Calculated properties

MgGeP2 in P-4m2, neutral Mg vacancy, 32-atom cell, from the pure elements by PET-OMAD-S+D3(BJ) (machine-learned potential) => defect formation energy 1.97 eV
AlIn2ScN4 in R3m, No. 160, (11-20) face, 6.3 Å film by MACE-MPA-0 (machine-learned potential) => specific surface energy 1.36 J/m^2